First-principles data

At the r²SCAN level, TiPt<sub>6</sub>Zn<sub>5</sub> in #12 shows a mean Bader charge (Ti) of 1.64 e, a mean Bader charge (Pt) of -0.79 e and a mean Bader charge (Zn) of 0.62 e.
According to r2SCAN+rVV10, As2OS2 in P-1 has a mean Bader charge (As) of 1.22 e, a mean Bader charge (O) of -1.19 e and a mean Bader charge (S) of -0.62 e.
At the r²SCAN level, Ba<sub>2</sub>In<sub>7</sub>Ge in #115 shows a mean Bader charge (Ba) of 1.29 e, a mean Bader charge (In) of -0.27 e and a mean Bader charge (Ge) of -0.65 e.
According to r2SCAN+rVV10, Cs<sub>2</sub>Pd<sub>2</sub>ThTe<sub>4</sub> in #12 has a mean Bader charge (Cs) of 0.74 e, a mean Bader charge (Pd) of -0.21 e, a mean Bader charge (Th) of 2.00 e and a mean Bader charge (Te) of -0.77 e.
According to r²SCAN, Ce<sub>2</sub>VCdAs<sub>2</sub>O<sub>2</sub> in #115 has a mean Bader charge (Ce) of 2.01 e, a mean Bader charge (V) of 0.94 e, a mean Bader charge (Cd) of 0.24 e, a mean Bader charge (As) of -1.28 e and a mean Bader charge (O) of -1.32 e.
At the r2SCAN+U level, CaMn<sub>3</sub>O(PO<sub>4</sub>)<sub>3</sub> in #11 shows a mean Bader charge (Ca) of 1.69 e, a mean Bader charge (Mn) of 1.92 e, a mean Bader charge (P) of 3.88 e and a mean Bader charge (O) of -1.47 e.
According to r²SCAN, Ti<sub>2</sub>MnNiRh<sub>2</sub>Al<sub>2</sub> in #115 has a mean Bader charge (Ti) of 1.42 e, a mean Bader charge (Mn) of -0.79 e, a mean Bader charge (Ni) of -0.97 e, a mean Bader charge (Rh) of -2.26 e and a mean Bader charge (Al) of 1.71 e.
According to r²SCAN, Li<sub>6</sub>CrF<sub>12</sub> in #148 has a mean Bader charge (Li) of 0.92 e, a mean Bader charge (Cr) of 2.53 e and a mean Bader charge (F) of -0.67 e.
According to r²SCAN, half-Heusler HfNiSn has a mean Bader charge (Hf) of 1.60 e, a mean Bader charge (Ni) of -1.21 e and a mean Bader charge (Sn) of -0.39 e.
At the r²SCAN level, BaCu3In3 in Pmmn shows a mean Bader charge (Ba) of 1.19 e, a mean Bader charge (Cu) of -0.42 e and a mean Bader charge (In) of 0.02 e.
According to r2SCAN+rVV10, Ba(PF<sub>6</sub>)<sub>2</sub> in #1 has a mean Bader charge (Ba) of 1.79 e, a mean Bader charge (P) of 3.99 e and a mean Bader charge (F) of -0.81 e.
According to r²SCAN, LaRuSi<sub>3</sub> in #107 has a mean Bader charge (La) of 1.52 e, a mean Bader charge (Ru) of -1.36 e and a mean Bader charge (Si) of -0.05 e.
According to r²SCAN, La4AuIn12 in Im-3m has a mean Bader charge (La) of 1.30 e, a mean Bader charge (Au) of -1.00 e and a mean Bader charge (In) of -0.35 e.
According to r2SCAN+U, BiFe(AsO<sub>4</sub>)<sub>2</sub> in #119 has a mean Bader charge (Bi) of 2.16 e, a mean Bader charge (Fe) of 2.04 e, a mean Bader charge (As) of 2.80 e and a mean Bader charge (O) of -1.22 e.
According to r²SCAN, Y2Au5Al8Si2 in Cmmm has a mean Bader charge (Y) of 1.74 e, a mean Bader charge (Au) of -3.42 e, a mean Bader charge (Al) of 1.86 e and a mean Bader charge (Si) of -0.61 e.
At the r2SCAN+rVV10 level, Sr<sub>3</sub>Bi<sub>2</sub> in #167 shows a mean Bader charge (Sr) of 1.39 e and a mean Bader charge (Bi) of -2.09 e.
At the r2SCAN+rVV10 level, C3H5NO in P21/c shows a mean Bader charge (C) of 0.47 e, a mean Bader charge (H) of 0.24 e, a mean Bader charge (O) of -1.28 e and a mean Bader charge (N) of -1.35 e.
According to r²SCAN, Sc5O6 in C2/m has a mean Bader charge (Sc) of 1.79 e and a mean Bader charge (O) of -1.50 e.
According to r²SCAN, NaLiCuH<sub>3</sub> in #11 has a mean Bader charge (Na) of 0.83 e, a mean Bader charge (Li) of 0.88 e, a mean Bader charge (Cu) of 0.15 e and a mean Bader charge (H) of -0.62 e.
At the r²SCAN level, HgP<sub>2</sub>H<sub>4</sub> in #9 shows a mean Bader charge (Hg) of 0.01 e, a mean Bader charge (P) of 1.00 e and a mean Bader charge (H) of -0.50 e.
At the r2SCAN+rVV10 level, TlHgBr<sub>5</sub> in #15 shows a mean Bader charge (Tl) of 1.09 e, a mean Bader charge (Hg) of 0.78 e and a mean Bader charge (Br) of -0.37 e.
At the r2SCAN+U level, Mg<sub>4</sub>Co<sub>5</sub>Te<sub>3</sub>O<sub>18</sub> in #15 shows a mean Bader charge (Mg) of 1.76 e, a mean Bader charge (Co) of 1.41 e, a mean Bader charge (Te) of 3.45 e and a mean Bader charge (O) of -1.36 e.
According to r²SCAN, V2WMo3 in Cmmm has a mean Bader charge (V) of 0.69 e, a mean Bader charge (W) of -0.61 e and a mean Bader charge (Mo) of -0.26 e.
At the r²SCAN level, Au<sub>4</sub>Ga<sub>3</sub>Sb<sub>3</sub> in #156 shows a mean Bader charge (Au) of -0.75 e, a mean Bader charge (Ga) of 0.59 e and a mean Bader charge (Sb) of 0.40 e.
At the r²SCAN level, Y3TcO7 in C2221 shows a mean Bader charge (Y) of 2.25 e, a mean Bader charge (Tc) of 2.38 e and a mean Bader charge (O) of -1.30 e.
At the r²SCAN level, CaLaCuGa in #216 shows a mean Bader charge (Ca) of 1.32 e, a mean Bader charge (La) of 1.23 e, a mean Bader charge (Cu) of -1.09 e and a mean Bader charge (Ga) of -1.47 e.
At the r²SCAN level, Cu3Au-type Pt<sub>3</sub>In shows a mean Bader charge (Pt) of -0.38 e and a mean Bader charge (In) of 1.15 e.
According to r²SCAN, MgScSe<sub>2</sub> in #166 has a mean Bader charge (Mg) of 1.69 e, a mean Bader charge (Sc) of 1.58 e and a mean Bader charge (Se) of -1.63 e.
According to r²SCAN, NiPd<sub>6</sub>Ag<sub>2</sub> in #69 has a mean Bader charge (Ni) of 0.43 e, a mean Bader charge (Pd) of -0.10 e and a mean Bader charge (Ag) of 0.10 e.
According to r2SCAN+rVV10, AgSnSb2Te4 in P2/m has a mean Bader charge (Ag) of 0.17 e, a mean Bader charge (Sn) of 0.59 e, a mean Bader charge (Sb) of 0.47 e and a mean Bader charge (Te) of -0.42 e.
At the r²SCAN level, YbCN<sub>2</sub> in #62 shows a mean Bader charge (Yb) of 1.66 e, a mean Bader charge (C) of 1.64 e and a mean Bader charge (N) of -1.65 e.
According to r²SCAN, UCo in #199 has a mean Bader charge (U) of 0.67 e and a mean Bader charge (Co) of -0.67 e.